Calculated properties

the gas-phase dissociative ionization e⁻ + In(NMe2) → In + NMe2⁺ (rearranged) + 2 e⁻
functional: PBE0-D3(BJ)//ωB97X-D3(BJ)
remark: not checked against measurements
0 K thermochemical limit for the reaction: 8.25 eV

gas-phase ion-pair formation e⁻ + TeMe(NiPr2) → TeMe⁻ + NiPr2⁺ (rearranged) + e⁻
functional: B2GP-PLYP-D3(BJ)//ωB97X-D3(BJ)
remark: not checked against measurements
0 K thermochemical limit for the reaction: 4.71 eV

gas-phase dissociative ionization e⁻ + SiF2(NMe2) → SiF2 + NMe2⁺ (rearranged) + 2 e⁻
functional: r2SCAN-D4//ωB97X-D3(BJ)
remark: not checked against measurements
0 K thermochemical limit for the reaction: 8.16 eV

electron-impact cracking of LaCl<sub>3</sub>(CO) gas to LaCl<sub>2</sub>(CO)⁺ + Cl + 2e⁻
functional: B2GP-PLYP-D3(BJ)//ωB97X-D3(BJ)
remark: not checked against measurements
0 K thermochemical limit for the reaction: 11.15 eV